* amorphous InGaZnO4 (a-InGaZnO4), O atom (bonded to 4 Zn; 3.01 Å from the defect) at an O vacancy (charge +2; the missing O was bonded to 3 In and 1 Zn; nearest metals In at 2.2 Å, In at 2.4 Å, Zn at 2.5 Å, In at 2.5 Å and Zn at 3.1 Å): r²SCAN (remark: such values missed their lab check; a learned potential made the glass) NQCC C_Q for ¹⁷O 3.27 MHz, asymmetry parameter of the nuclear quadrupole interaction 0.41
* amorphous InGaZnO_x (In/Ga/Zn molar ratio 2/1/2), O atom (bonded to 1 In, 2 Ga and 1 Zn; to 1 In and 2 Ga without the defect; 2.87 Å from the defect) at interstitial H (charge +1; as a hydroxyl; nearest metals Ga at 2.3 Å, Ga at 2.5 Å, Zn at 2.7 Å, Ga at 3.3 Å and In at 3.3 Å): r²SCAN (remark: such values missed their lab check; a learned potential made the glass; includes a lasting rearrangement of the glass) NQCC C_Q for ¹⁷O 2.87 MHz, asymmetry parameter of the nuclear quadrupole interaction 0.31
* amorphous InZnO_x (In/Zn = 1/3), O atom (bonded to 3 Zn; to 4 Zn without the defect; 1.59 Å from the defect) at interstitial H (charge +1; as a hydroxyl; nearest metals Zn at 2.3 Å, In at 2.5 Å, Zn at 2.7 Å, Zn at 2.7 Å and Zn at 2.8 Å): LAK on r2SCAN geometries (remark: such values missed their lab check; a learned potential made the glass; includes a lasting rearrangement of the glass; the sign means little, as η is near 1) NQCC C_Q for ¹⁷O -1.81 MHz
* amorphous InGaO_x (In/Ga = 1/2), O atom (bonded to 2 In and 1 Ga at 1.86 to 2.15 Å), pristine structure from quench run 2: r²SCAN (remark: such values missed their lab check; a learned potential made the glass) NQCC C_Q for ¹⁷O 4.30 MHz, asymmetry parameter of the nuclear quadrupole interaction 0.67
* amorphous In2O3, O atom (bonded to 4 In; 2.92 Å from the defect) at an O vacancy holding one H (charge +1; as H on metal; the missing O was bonded to 3 In; nearest metals In at 2.1 Å, In at 2.3 Å, In at 3.1 Å, In at 3.7 Å and In at 3.9 Å): LAK on r2SCAN geometries (remark: such values missed their lab check; a learned potential made the glass; includes a lasting rearrangement of the glass) NQCC C_Q for ¹⁷O -3.10 MHz
* amorphous In-Ga-Zn oxide (In:Ga:Zn = 2:1:1), O atom (bonded to 2 In, 1 Ga and 1 Zn at 1.91 to 2.17 Å), defect-free, quenched sample 2: r2SCAN with semicore states (remark: such values missed their lab check; a learned potential made the glass) NQCC C_Q for ¹⁷O -3.16 MHz
* amorphous In-Ga oxide (In:Ga = 3:1), O atom (neighbours Ga at 1.91 Å (which has 4 O), In at 2.18 Å (5 O), In at 2.29 Å (6 O), In at 2.36 Å (6 O); 3.76 Å from the defect) at an O vacancy (charge +2; the missing O was bonded to 2 In and 2 Ga; nearest metals In at 2.2 Å, Ga at 2.4 Å, In at 2.5 Å, Ga at 2.6 Å and Ga at 3.4 Å): r²SCAN (remark: such values missed their lab check; a learned potential made the glass; includes a lasting rearrangement of the glass) NQCC C_Q for ¹⁷O 2.63 MHz, asymmetry parameter of the nuclear quadrupole interaction 0.68
* amorphous InGaZnO_x (In/Ga/Zn molar ratio 3/1/2), O atom (bonded to 2 In and 1 Zn; to 3 In and 1 Zn without the defect; 2.50 Å from the defect) at an O vacancy holding one H (charge +1; as H on metal; the missing O was bonded to 3 In; nearest metals In at 2.1 Å, In at 2.2 Å, In at 2.6 Å, Zn at 3.3 Å and Zn at 3.5 Å): r²SCAN (remark: such values missed their lab check; a learned potential made the glass) NQCC C_Q for ¹⁷O 5.75 MHz, asymmetry parameter of the nuclear quadrupole interaction 0.25
* amorphous InGaZnO_x (In/Ga/Zn molar ratio 2/2/1), O atom (bonded to 2 In, 1 Ga and 1 Zn; 3.40 Å from the defect) at interstitial H (charge -1; as a hydroxyl; nearest metals In at 2.5 Å, Zn at 2.5 Å, In at 2.9 Å, Zn at 3.0 Å and In at 3.2 Å): LAK on r2SCAN geometries (remark: such values missed their lab check; a learned potential made the glass; metals trap two of the electrons, and in HSE06 such forms are almost never as stable as charge +1; includes a lasting rearrangement of the glass; the sign means little, as η is near 1) NQCC C_Q for ¹⁷O 2.95 MHz
* amorphous InGaZnO_x (In/Ga/Zn molar ratio 5/1/6), O atom (bonded to 2 In and 1 Ga; 3.05 Å from the defect) at an O vacancy (charge 0; the missing O was bonded to 3 In; nearest metals In at 1.3 Å, In at 2.2 Å, In at 3.0 Å, Zn at 3.3 Å and In at 3.3 Å): r²SCAN (remark: such values missed their lab check; a learned potential made the glass; includes a lasting rearrangement of the glass) NQCC C_Q for ¹⁷O 6.00 MHz, asymmetry parameter of the nuclear quadrupole interaction 0.09
* amorphous InZnO_x (In/Zn = 1/2), O atom (bonded to 1 In and 3 Zn; to 1 In and 2 Zn without the defect; 3.61 Å from the defect) at an O vacancy holding two H (charge 0; as two H on metals; the missing O was bonded to 4 In; nearest metals In at 2.3 Å, In at 2.6 Å, In at 2.6 Å, In at 2.8 Å and Zn at 3.0 Å): r²SCAN (remark: such values missed their lab check; a learned potential made the glass) NQCC C_Q for ¹⁷O -1.29 MHz, asymmetry parameter of the nuclear quadrupole interaction 0.79
* amorphous GaZnO_x (Ga/Zn = 1/1), O atom (bonded to 1 Ga and 3 Zn at 1.90 to 2.24 Å), pristine structure from quench run 2: HSE06 on r2SCAN geometries (remark: such values missed their lab check; a learned potential made the glass) NQCC C_Q for ¹⁷O 3.45 MHz